According to LAK with a full core hole on r2SCAN geometries, an O atom (neighbours Ga at 1.88 Å (which has 4 O), Zn at 1.98 Å (4 O), In at 2.11 Å (5 O)) in non-crystalline InGaZnO4 formed by cooling at 270 kelvin per picosecond (defect-free, quenched sample 7, 1 eV broadening, energy scale calibrated to ZnO's measured peak) (remark: not checked against measurements; a learned potential made the glass) has a peak cross-section of the O K-edge absorption (1st of 4 peaks) of 0.85 Mb, a peak cross-section of the O K-edge absorption (2nd of 4 peaks) of 0.86 Mb, a peak cross-section of the O K-edge absorption (3rd of 4 peaks) of 0.77 Mb and a peak cross-section of the O K-edge absorption (4th of 4 peaks) of 0.37 Mb.